RPBE ΔSCF on r2SCAN+rVV10 geometries run on clean Co(0001), surface Co atom (bonded to 9 Co, and to Ru of the adsorbate; 0.1 Å above the adsorbate-free surface's top heavy atom; one of 2 alike) beside intact adsorbed (benzene)(1,3-cyclohexadiene)ruthenium, θ = 1.19 nm⁻² (remark: its lab check passed, but had no case like this; partly dissociated, with a bond stretched by over 18%; about the mean of a spin-split line) finished: Co 2p3/2 binding energy shift relative to the substrate peak = -0.14 eV
PBEsol ΔSCF on r2SCAN+rVV10 geometries run on clean CoSi2(111) with the surface stacking sequence Si/Co/Si, surface Co atom (bonded to 7 Si, and to I of the adsorbate; 0.6 Å below the adsorbate-free surface's top heavy atom) beside reacted TiI4 (split into I3Ti (on Co and Si) and I (on Co and Si)), θ = 0.91 nm⁻² (remark: its lab check passed, but had no case like this; other products may be lower) finished: Co 2p3/2 binding energy shift relative to the substrate peak = -0.18 eV